According to rev-vdW-DF2, solid Gd(C5HMe4)3 (C5HMe4 has SMILES Cc1c(C)c(C)[cH-]c1C) (molecular crystal, space group R-3, 2 formula units per primitive cell, hypothetical packing copied from the Y analogue) (remark: this method missed its lab check on differences between like compounds; this functional's sublimation energies depend on the pseudopotentials) has a magnitude of the static lattice energy (vibrations neglected) of 153.2 kJ mol⁻¹, a Δ_subH at 298 K of 149.0 kJ mol⁻¹, a negative of the intermolecular contribution to the lattice energy (−U_inter) of 157.5 kJ mol⁻¹ and an energy of the gas-phase optimised molecule relative to the isolated molecule in its crystal conformation of -4.2 kJ mol⁻¹.
According to r2SCAN-D4//rev-vdW-DF2, solid V(C10H21O)3O (C10H21O has SMILES CC(C)(C)C(C)([O-])C(C)(C)C) (ordered model of a disordered molecular solid, C2/c symmetry, primitive-cell Z = 4) (remark: the same calculation in rev-vdW-DF2 missed its lab check on differences between like compounds) has a magnitude of the static lattice energy (vibrations neglected) of 135.9 kJ mol⁻¹, a latent heat of sublimation at 298 K, estimated by subtracting 2RT from the static energy of 131.0 kJ mol⁻¹ and a D4 term of the sublimation energy excluding zero-point and thermal effects of 104.5 kJ mol⁻¹.
At the r2SCAN-D4//rev-vdW-DF2 level, the sublimation Mg4(OiPr)4(Me)4(s) → Mg4(OiPr)4(Me)4(g) (molecular solid, space group: P2/c, formula units per primitive cell: 2) (remark: the same calculation in rev-vdW-DF2 missed its lab check on differences between like compounds) shows a magnitude of the static lattice energy (vibrations neglected) of 127.7 kJ mol⁻¹, a Δ_subH at 298 K of 125.2 kJ mol⁻¹ and a D4 term of the sublimation energy excluding zero-point and thermal effects of 77.4 kJ mol⁻¹.
According to r2SCAN+rVV10//rev-vdW-DF2, the sublimation Ga2(C7H16NO)2(tBu)4(s) → Ga2(C7H16NO)2(tBu)4(g) (C7H16NO has SMILES CC(C)(C)NCCC[O-]) (molecular crystal, space group C2/c, 4 formula units per primitive cell, an ordered model of a disordered crystal) (remark: the same calculation in rev-vdW-DF2 missed its lab check on differences between like compounds) has a magnitude of the static lattice energy (vibrations neglected) of 187.4 kJ mol⁻¹ and a latent heat of sublimation at 298 K, estimated by subtracting 2RT from the static energy of 182.5 kJ mol⁻¹.
According to rev-vdW-DF2, solid Fe(C5H4Cl)(C5H5) (C5H4Cl has SMILES Clc1cc[cH-]c1) (ordered model of a disordered molecular solid, P21/c symmetry, primitive-cell Z = 8) (remark: this method missed its lab check on differences between like compounds; this functional's sublimation energies depend on the pseudopotentials) has a magnitude of the static lattice energy (vibrations neglected) of 85.6 kJ mol⁻¹, a latent heat of sublimation at 298 K, estimated by subtracting 2RT from the static energy of 80.7 kJ mol⁻¹, a negative of the intermolecular contribution to the lattice energy (−U_inter) of 88.0 kJ mol⁻¹ and an energy of the gas-phase optimised molecule relative to the isolated molecule in its crystal conformation of -2.4 kJ mol⁻¹.
At the PBE0-D4//rev-vdW-DF2 level, the sublimation Mn2(C9H20N3)2(hmds)2(s) → Mn2(C9H20N3)2(hmds)2(g) (C9H20N3 has SMILES CCN(CC)C(=[N-])N(CC)CC) (molecular solid, space group: P-1, formula units per primitive cell: 2) (remark: the same calculation in rev-vdW-DF2 missed its lab check on differences between like compounds; the crystal's bond lengths may be wrong, to judge by measurements) shows a magnitude of the static lattice energy (vibrations neglected) of 159.5 kJ mol⁻¹, a latent heat of sublimation at 298 K, estimated by subtracting 2RT from the static energy of 154.5 kJ mol⁻¹ and a D4 term of the sublimation energy excluding zero-point and thermal effects of 191.4 kJ mol⁻¹.
At the rev-vdW-DF2 level, solid Mn(C11H25NPTe)2 (C11H25NPTe has SMILES CC(C)[N-]P(=[Te])(C(C)(C)C)C(C)(C)C) (molecular solid, space group: P21/c, formula units per primitive cell: 4) (remark: this method missed its lab check on differences between like compounds; the crystal's bond lengths may be wrong, to judge by measurements; this functional's sublimation energies depend on the pseudopotentials) shows a magnitude of the static lattice energy (vibrations neglected) of 153.4 kJ mol⁻¹, a latent heat of sublimation at 298 K, estimated by subtracting 2RT from the static energy of 148.4 kJ mol⁻¹, a negative of the intermolecular contribution to the lattice energy (−U_inter) of 160.6 kJ mol⁻¹ and an energy of the gas-phase optimised molecule relative to the isolated molecule in its crystal conformation of -7.2 kJ mol⁻¹.
According to rev-vdW-DF2, the sublimation Al3(CH2SiMe3)6H3(s) → Al3(CH2SiMe3)6H3(g) (CH2SiMe3 has SMILES C[Si](C)(C)[CH2-]) (ordered model of a disordered molecular solid, P21/c symmetry, primitive-cell Z = 4) (remark: this method missed its lab check on differences between like compounds; this functional's sublimation energies depend on the pseudopotentials) has a magnitude of the static lattice energy (vibrations neglected) of 170.8 kJ mol⁻¹, a latent heat of sublimation at 298 K, estimated by subtracting 2RT from the static energy of 165.8 kJ mol⁻¹, a negative of the intermolecular contribution to the lattice energy (−U_inter) of 185.3 kJ mol⁻¹ and an energy of the gas-phase optimised molecule relative to the isolated molecule in its crystal conformation of -14.5 kJ mol⁻¹.
According to r2SCAN-D4//rev-vdW-DF2, the sublimation 1/2 La2(C2H12B2N)6(s) → LaB6C6H36N3(g) (C2H12B2N has SMILES [BH3-][N+]([BH3-])(C)C) (molecular crystal, space group Pna21, 4 formula units per primitive cell, hypothetical packing copied from the Y analogue) (remark: the same calculation in rev-vdW-DF2 missed its lab check on differences between like compounds) has a magnitude of the static lattice energy (vibrations neglected) of 110.7 kJ mol⁻¹ and a latent heat of sublimation at 298 K, estimated by subtracting 2RT from the static energy of 105.8 kJ mol⁻¹.
According to rev-vdW-DF2, solid Bi(C15H39N4Si3) (C15H39N4Si3 has SMILES C[Si](C)(C)[N-]CCN(CC[N-][Si](C)(C)C)CC[N-][Si](C)(C)C) (molecular solid, space group: R-3, formula units per primitive cell: 2) (remark: this method missed its lab check on differences between like compounds; this functional's sublimation energies depend on the pseudopotentials) has a magnitude of the static lattice energy (vibrations neglected) of 140.4 kJ mol⁻¹, a Δ_subH at 298 K of 136.5 kJ mol⁻¹, a negative of the intermolecular contribution to the lattice energy (−U_inter) of 145.3 kJ mol⁻¹ and an energy of the gas-phase optimised molecule relative to the isolated molecule in its crystal conformation of -4.9 kJ mol⁻¹.
At the rev-vdW-DF2 level, solid V(NMe2)4 (molecular solid, space group: P-1, formula units per primitive cell: 4) (remark: this method missed its lab check on differences between like compounds; this functional's sublimation energies depend on the pseudopotentials) shows a magnitude of the static lattice energy (vibrations neglected) of 87.3 kJ mol⁻¹, a Δ_subH at 298 K of 83.1 kJ mol⁻¹ and an energy of the gas-phase optimised molecule relative to the isolated molecule in its crystal conformation of -2.4 kJ mol⁻¹.